We ran HSE06 hybrid DFT on Ba2GaTaO6 (R-3m) and found that its calculated smallest direct gap is 5.33 eV, its calculated Eg (with SOC) is 5.30 eV and its calculated spin-orbit-corrected direct band-gap energy is 5.30 eV.
We ran HSE06 hybrid DFT on quadruple perovskite TbCu3Fe4O12 (remark: 4f levels left out) and found that its calculated smallest direct gap is 2.07 eV.
We ran HSE06 hybrid DFT on K2LiEuI6 (Fm-3m) and found that its calculated smallest direct gap is 0.44 eV.
We ran HSE06 hybrid DFT on LaC2AtO6 (C2/c) and found that its calculated smallest direct gap is 3.91 eV, its calculated Eg (with SOC) is 3.40 eV and its calculated spin-orbit-corrected direct band-gap energy is 3.44 eV.